At the DFT (r2SCAN) level, intermetallic MgHfAuIn [P4mm, tetragonal] shows an enthalpy of formation of -0.38 eV/atom.
According to DFT (r2SCAN), intermetallic CoNi [P3̄m1, trigonal] has an enthalpy of formation of 0.00 eV/atom.
At the DFT (r2SCAN) level, intermetallic MnZn [P4/nmm, tetragonal] shows an enthalpy of formation of -0.06 eV/atom.
At the DFT (r2SCAN) level, SrTiIr2Al [I-4m2] shows an enthalpy of formation of -0.78 eV/atom.
At the DFT (r2SCAN) level, intermetallic PtZn₂Al [P6₃/mmc, hexagonal] shows an enthalpy of formation of -0.58 eV/atom.
At the DFT (r2SCAN) level, Zr2BiSb2 [P4/mbm] shows an enthalpy of formation of -0.55 eV/atom.
At the r²SCAN+rVV10 level, potassium erbium thulium selenide (K₃ErTm₂Se₆) [C2/m, monoclinic] shows an enthalpy of formation of -2.05 eV/atom.
According to DFT (r2SCAN), La₁₂Si₆Bi [Im3̄, cubic] has an enthalpy of formation of -0.65 eV/atom.
At the DFT (r2SCAN) level, SrUO₂N [I4/mcm, tetragonal] shows an enthalpy of formation of -2.86 eV/atom.
According to DFT (r2SCAN), Sr8La3Ru3O21 [P1] has an enthalpy of formation of -2.60 eV/atom.
According to r²SCAN+rVV10, radium silver chloride (RaAg₆Cl₈) [R3̄, rhombohedral] has an enthalpy of formation of -1.09 eV/atom.
At the DFT (r2SCAN) level, intermetallic VRh [Cmmm, orthorhombic] shows an enthalpy of formation of -0.44 eV/atom.
According to DFT (r2SCAN), intermetallic Zr₂Pt₂Zn [P4/mbm, tetragonal] has an enthalpy of formation of -0.92 eV/atom.
According to DFT (r2SCAN), CeGdZn₂As₂O₂ [P4mm, tetragonal] has an enthalpy of formation of -2.01 eV/atom.
At the r²SCAN+U level, lithium thallium molybdenum fluoride (Li₂Tl₃MoF₉) [P3̄m1, trigonal] shows an enthalpy of formation of -2.55 eV/atom.
At the DFT (r2SCAN) level, intermetallic MnPdAuZn [I4̄m2, tetragonal] shows an enthalpy of formation of -0.41 eV/atom.